DFT results

the reaction Ta((CH3)3CN)(N(CH3)2)3(NH3)* → Ta((CH3)3CN)(N(CH3)2)3* + NH3* on N-terminated ε-TaN(10-11) was studied in rev-vdW-DF2 (remark: this method missed its lab check), where its activation barrier from the adsorbed reactant equals 0.32 eV. the gas-phase dissociative electron attachment e⁻ + Bi(OMe)2 → Bi(OMe) + OCH3⁻ was studied in B2GP-PLYP-D3(BJ)//ωB97X-D3(BJ) (remark: not checked against measurements), where its thermochemical threshold energy at 0 K equals 0.74 eV. gaseous AlMe(CF3)⁻ (singlet, anion of: methyl(trifluoromethyl)aluminium) was studied in ωB97X-D3(BJ), where its zero-point energy equals 1.279 eV. Within r2SCAN meta-GGA, Ru substituting for Al at the Σ5 (310)[001] symmetric tilt grain boundary in CsCl-type RuAl (one antisite atom per 0.84 nm²) (remark: not checked against measurements) is found to have a Rice-Wang change in the work of separation per antisite atom (negative if embrittling) (antisite atom left where the cleavage finds it) of 1.01 eV, a change in the work of separation per area (antisite atom left where the cleavage finds it) of 0.19 J/m² and a free-surface segregation energy from a substitutional site in bulk RuAl (negative if bound) (antisite atom left where the cleavage finds it) of 0.57 eV. An O atom (in C5H9O2; bonded to C, and to Zr of the surface; accepting an H bond from O; one of 2 alike) of reacted tBuCOOH (split into C5H9O2 (on Zr) and H (on O)) on surface-hydroxylated m-ZrO$_{2}$($\bar{1}$11) (4.5 OH_br/nm²) (coverage 0.75 per nm²) was studied in HSE06 ΔSCF on r²SCAN+rVV10 geometries (remark: not checked against measurements; other products may be lower), where its core-level O 1s binding-energy shift (relative to O bonded to C in gaseous tBuCOOH) equals -1.36 eV. Within harmonic transition-state theory on optB88-vdW//rev-vdW-DF2, the reaction cyclo[C(CH2CH3)(Si)CHCHCHCH]* → (EtCp)* + Si* on Ni-terminated δ-Ni2Si(100) (axes b < a < c) (remark: the same calculation in rev-vdW-DF2 missed its lab check on barriers) is found to have a log10 of the forward rate constant in s⁻¹ (200 °C) of 6.3, a log10 of the forward rate constant in s⁻¹ (300 °C) of 7.6 and a log10 of the forward rate constant in s⁻¹ (400 °C) of 8.5. Within rev-vdW-DF2 on r²SCAN+rVV10 geometries, one Rh atom adsorbed on 6% biaxially tensile-strained free-standing pristine graphene (remark: not checked against measurements) is found to have a barrier to pass through the sheet from where it lands of 3.95 eV. GaH(OH)⁻ formation through loss of neutral OH in DEA to gaseous GaH(OH)$_{2}$ was studied in PBE0-D3(BJ)//ωB97X-D3(BJ) (remark: not checked against measurements), where its thermochemical threshold energy at 0 K equals 2.97 eV. Within PBEsol + Boltzmann transport with a constant relaxation time, CaPtAs in I41md (r2SCAN structure) (remark: the same calculation in r2SCAN missed its lab check on Hall coefficients for a constant mean free path; a component's sign depends on the scattering that is assumed; so anisotropic that a polycrystal's value can lie far from the mean) is found to have an ordinary weak-field Hall coefficient at 295 K (negative if electron-like) (field along a) of 5.39 ×10⁻¹⁰ m³/C, an ordinary weak-field Hall coefficient at 295 K (negative if electron-like) (field along c) of -0.425 ×10⁻¹⁰ m³/C and an ordinary weak-field Hall coefficient at 295 K (negative if electron-like) (averaged over directions) of 3.46 ×10⁻¹⁰ m³/C. F on O's site next to interstitial H in monoclinic HfO2 in P21/c (on the O site with 3 Hf neighbours at a mean 2.08 Å, net spin 1 μB at charge +1 and 0 μB at charge 0, in a metastable form at charge +1) was studied in HISS (remark: one charge is never the lowest (negative U)), where its mass-weighted displacement ΔQ between the charge states (+1/0) equals 3.79 amu^½ Å and its largest displacement of an atom between the charge states (+1/0) equals 0.85 Å. Within HSE06 on r²SCAN geometries, an O atom (bonded to 3 In and 1 Zn; 3.69 Å from the defect) at interstitial H (charge -1; as H on metal; nearest metals Zn at 1.6 Å, In at 2.0 Å, Zn at 3.2 Å, Zn at 3.3 Å and In at 3.7 Å) in amorphous InGaZnO4 of low density (5.53 g/cm³) (remark: such values missed their lab check; a learned potential made the glass; usually not the lowest form at this charge) is found to have a quadrupole coupling C_Q of ¹⁷O of -3.40 MHz. Within r²SCAN ΔSCF on r²SCAN+rVV10 geometries, a Si atom (bonded to N and 3 C) of intact adsorbed SiMe3(NMe2) on clean Mo(110) surface (coverage 0.89 per nm²) (remark: not checked against measurements; at best metastable, as a reacted form is lower; the hole is probably overscreened in this small cell) is found to have a core-level Si 2p3/2 binding-energy shift (relative to Si bonded to N and 3 C in gaseous SiMe3(NMe2), after adding the adsorbate-free surface's work function) of 0.24 eV and a final-state (screening) part of the Si 2p3/2 shift (relative to Si bonded to N and 3 C in gaseous SiMe3(NMe2), after adding the adsorbate-free surface's work function) of -1.86 eV. Within r2SCAN meta-GGA, an ordered substitutional alloy with B occupying 1/2 of the Al sites in AlN (aluminium nitride) in P6$_{3}$mc (wurtzite structure, neutral AlBN2 cell of symmetry P3m1, B fills whole (0001) planes, in tension along [0001], other stresses relaxed) is found to have a shortest Al-N distance (among the unstrained crystal's neighbours, at the highest stress) of 1.81 Å, a longest Al-N distance (among the unstrained crystal's neighbours, at the highest stress) of 2.28 Å, a shortest B-N distance (among the unstrained crystal's neighbours, at the highest stress) of 1.71 Å and a longest B-N distance (among the unstrained crystal's neighbours, at the highest stress) of 1.73 Å. Within r²SCAN+rVV10 with spin–orbit coupling, interstitial S inside the layer in free-standing monolayer MoS2 (2H) under 2% biaxial compression (remark: the same atoms are lower as another defect; such values missed their lab check) is found to have a transition level above valence band (+2/+1) of -0.52 eV, a transition level below conduction band (+2/+1) of 2.44 eV, a transition level relative to the vacuum level (+2/+1) of -6.55 eV, a transition level above valence band (+1/0) of 0.59 eV, a transition level below conduction band (+1/0) of 1.33 eV and a transition level relative to the vacuum level (+1/0) of -5.44 eV. Within r²SCAN+rVV10, a 5-atom Au cluster on W(110) (lowest form found, unreacted with the surface) (remark: this method missed its lab check; a larger cell may hold a lower, longer shape) is found to have an energy to detach one atom as an isolated adatom of 0.06 eV. an isolated pair of neutral Rh and La atoms (lowest electronic state found, head-on collision, by centre-of-mass energy) was studied in scalar-relativistic r²SCAN (remark: not checked against measurements; r2SCAN's free La atom has a configuration that isn't the lowest in CCSD(T)), where its distance of closest approach (at 1 eV) equals 1.684 Å, its distance of closest approach (at 3 eV) equals 1.647 Å, its distance of closest approach (at 10 eV) equals 1.550 Å, its distance of closest approach (at 30 eV) equals 1.399 Å and its distance of closest approach (at 100 eV) equals 1.182 Å. Within r²SCAN+rVV10, H/Al(111) with 10.9 H atoms nm⁻² adsorbed on the originally clean surface (0.83 nm² cell) (remark: a rebuilt layer, which a real surface needn't reach; from a provisional projection) is found to have a mean ICOHP of the intact back bonds to Al before the modification (surface Al bonded to 1 H of the added atoms) of -1.95 eV and a mean ICOHP of the intact back bonds to Al after the modification (surface Al bonded to 1 H of the added atoms) of -1.88 eV. Within B2GP-PLYP-D3(BJ)//ωB97X-D3(BJ), the dissociative (e,2e) reaction of gas-phase GeHBr$_{2}$ leading to neutral GeBr$_{2}$ and the H⁺ ion (remark: not checked against measurements) is found to have a thermochemical threshold energy at 0 K of 14.87 eV. The reaction O-H* + HfCl4 → O-HfCl3* + HCl at a full inhibitor layer of trimethoxy(propyl)silane (bound by Si(nPr)(OMe)3 + H* → SiC5H13O2* + CH4O; 1.8 per nm²), less one molecule per cell, on TiN(111), with a full layer of O in the places of the next N, and H on one O in three (1.62 nm² cell, gas at 10 Pa) was studied in transition-state theory on r²SCAN+rVV10 (remark: not checked against measurements; with estimated vibrations), where its Arrhenius activation energy of the reaction from the adsorbed state (250 °C) equals 0.69 eV, its log10 of the prefactor of the reaction from the adsorbed state in s⁻¹ (250 °C) equals 13.1, its log10 of the rate constant of the reaction from the adsorbed state in s⁻¹ (250 °C) equals 6.5, its log10 of the reverse rate constant in s⁻¹ (250 °C) equals 3.0, its Arrhenius activation energy of desorption of the gaseous product (250 °C) equals 0.31 eV and its log10 of the prefactor of desorption of the gaseous product in s⁻¹ (250 °C) equals 14.4. Within HSE06 on r²SCAN geometries, an O atom (bonded to 3 Ga; 3.52 Å from the defect) at interstitial H (charge +1; as a hydroxyl; nearest metals Ga at 2.4 Å, Ga at 2.5 Å, Ga at 2.7 Å, Ga at 3.1 Å and Ga at 3.3 Å) in Ga$_{2}$O$_{3}$ (amorphous) (remark: such values missed their lab check; a learned potential made the glass; includes a lasting rearrangement of the glass) is found to have a quadrupole coupling C_Q of ¹⁷O of 5.41 MHz. Within HSE06 ΔSCF on r²SCAN+rVV10 geometries, a Si atom (in C3H9Si; bonded to 3 C, and to O of the surface) of the adsorbed product of the step O-H* + SiMe3(NMe2) → O-SiMe3* + HNMe2 on amorphous Al$_{2}$O$_{3}$ surface at a coverage of 7.2 OH per nm² (coverage 0.90 per nm²) (remark: its lab check passed, but had no case like this; one small patch, and a learned potential made the glass; the surface is metastable, as it has a lower form; the product may have lower forms) is found to have a core-level Si 2p3/2 binding energy (from the vacuum level of the adsorbate-free surface, calibrated to one measured line) of 105.24 eV. Within HSE06 on r²SCAN geometries, an In atom (neighbours O at 2.09, 2.14, 2.14, 2.14, 2.27 and 2.59 Å; nearest metal In at 3.03 Å; 3.8 Å from the defect) at an O vacancy (charge +1; the missing O was bonded to 1 In, 1 Ga and 2 Zn; nearest metals Zn at 1.8 Å, Zn at 2.1 Å, In at 2.1 Å, Ga at 2.4 Å and Zn at 3.5 Å) in amorphous multicomponent oxide with In, Ga and Zn cations in a mole ratio of 1:1:2 (remark: a learned potential made the glass; it may ionize in a larger cell; this form is never the stable one in HSE06) is found to have a net s spin on the atom (in its PAW sphere) of 0.003 electrons, a net p spin on the atom (in its PAW sphere) of 0.000 electrons and a net d spin on the atom (in its PAW sphere) of 0.000 electrons. Within PBEsol + Boltzmann transport, bcc tungsten (110) surface beneath a thin Al$_{2}$O$_{3}$ film quenched from the melt (layer of 48 atoms per nm², mean of 2 samples, 114 Å² surface cell) (remark: the same calculation in r2SCAN missed its lab check; a learned potential made the layer) is found to have a diffuseness 1 - p of electron scattering (share of drift momentum lost, 0 if specular) of 0.553, an added resistivity times thickness per surface of a thick film (averaged over current directions) of 7.43 μΩ cm nm, an added resistivity times thickness per surface of a thick film (current along [001]) of 8.32 μΩ cm nm and an added resistivity times thickness per surface of a thick film (current along [1-10]) of 6.53 μΩ cm nm. Within PW6B95-D3(BJ)//ωB97X-D3(BJ), the gas-phase reaction MoO2Br2 + cyclo[CH2SiH2CH2SiH2] → MoO2(CH2SiH2CH2SiH2Br)Br (second reactant: a molecular model of a carbosilane ring of two Si; surface modeled: a low-k organosilicate) (remark: not checked against measurements) is found to have an activation enthalpy at 298 K (from separated reactants, singlet path) of 108.7 kJ/mol.